Task: estimate the LDA result for Pt₄SSe₃Te₄ [P3m1] (+2% [0001] uniaxial strain).
Answer: calculated energy gap 0.00 eV

Q: What does PBE give for Y₃Sc₄N₇ [R3̄m] (R3̄m-ordered, unlike-pair fraction 29%)?
A: The V/N is 12.9 Å³/atom.

Task: estimate the PET-OMAD-S (machine-learned potential) result for NaNbSe₂ [P6₃/mmc].
Answer: elastic tensor component C44 31.53 GPa

Q: What does PBEsol give for cotunnite-type lead fluoride (biaxial ε∥ = +3.6%, (001) plane)?
A: The harmonic mean of the directional hole effective masses is 1.957 mₑ, the strain energy per atom is 8.621 meV/atom and the mean in-plane stress σ∥ (positive = tensile) is 2.647 GPa.

Q: What does r2SCAN give for Pt₂Pd₂GeSi [Cm] (-2.4% [010] uniaxial strain)?
A: The lattice parameter a is 7.333 angstrom, the unit cell dimension b is 3.861 angstrom, the cell length c is 13.57 angstrom, the volumetric mass density is 12.25 g/cc, the average nearest-neighbor distance is 2.457 angstrom and the minimum first-shell distance around Pd is 2.439 angstrom.

Task: estimate the PBE result for FeCo₂CSn [P4/mmm].
Answer: V/N 11.5 Å³/atom

Task: estimate the PBE+D3(BJ) result for 3R-niobium disulfide.
Answer: V/N 18.5 Å³/atom

Task: estimate the PBE result for NbAsP [Cm] (external pressure of 8 GPa).
Answer: calculated energy gap 0.00 eV

Q: What does LDA give for CuBiTe₂ [R3m] (remark: without LO-TO splitting)?
A: The highest Γ-point phonon frequency is 205 cm-1.

Q: What does MACE-MPA-0 (machine-learned potential) give for YGa₂Al₃N₆ [Cm]?
A: The V/N is 12.0 Å³/atom.

Task: estimate the LDA result for GaAlP₂ [P3m1].
Answer: bulk modulus B 87 GPa

Q: What does PBE give for Sc2GaAlN4 [R3m]?
A: The εs is 51.0.

Q: What does PBE give for Hf₃SnO₈ [Amm2] (+0.75% [001] uniaxial strain)?
A: The strain energy per atom is 0.351 meV/atom and the longitudinal stress in uniaxial tension (+) or compression (−) is 1.665 GPa.

Q: What does PBE+D3(BJ) give for Ga₂AlAs₃ [C222₁]?
A: The V/N is 23.0 Å³/atom.

Experimentally, Ti (alpha, P63/mmc) has a Young's modulus of 105 GPa (polycrystal). Experimentally, Ti (hexagonal, P63/mmc) has a shear modulus of 44 GPa.
Q: What does RPBE give for fcc titanium?
A: The DOS near EF (about ±0.2 eV) is 1.763 states/eV per atom, the average Fermi velocity is 3.250 10⁵ m/s, the VRH shear modulus G is 37.33 GPa, the Hill Young's modulus EH is 99.99 GPa, the elastic tensor component C11 is 128.2 GPa and the elastic tensor component C12 is 91.47 GPa.

Q: What does PBEsol give for MgZnTe2 [P3m1] (-2.4% biaxial strain in the (0001) plane)?
A: The electron effective mass m* is 0.12 mₑ.

Q: What does PBEsol give for GaBP₂ [P3m1] (biaxial ε∥ = +2%, (0001) plane)?
A: The lowest ω_opt(Γ) (< 0 if imaginary) is 115.8 cm-1.

Measurements on unstrained B (phase not stated) find a band gap of 1.6 eV (298 K, indirect).
Q: What does PBE0@PBE give for alpha-B [R-3m] (-3% uniaxial strain along [1-100])?
A: The calculated energy gap is 2.32 eV.

Q: What does PET-OMat-S (machine-learned potential) give for Ni2HgSi [P4/mmm]?
A: The bulk modulus B is 132 GPa.

Task: estimate the HSE06+D4 result for an atomically thin sheet of bismuth telluride (+0.75% equibiaxial in-plane strain).
Answer: calculated energy gap 1.35 eV

Q: What does SevenNet-l3i5 (machine-learned potential) give for CuZnAs [F-43m]?
A: The lowest ω_opt(Γ) (< 0 if imaginary) is 76.30 cm-1.

Q: What does LDA give for Al₂Ge₄O₁₁ [P1̄] (-0.5% [010] uniaxial strain)?
A: The calculated energy gap is 2.19 eV.

Task: estimate the PBE result for FeNi₃B₂ [Fmm2] (+1.5% biaxial strain in (100), no Poisson relaxation).
Answer: calculated energy gap 0.00 eV

Q: What does r2SCAN0 give for LiScSTe [Pmm2] (-3% biaxial strain in (001), no Poisson relaxation) (remark: doubtful: the step to a band edge, which was taken from another method's bands, may not hold here)?
A: The calculated energy gap is 1.44 eV.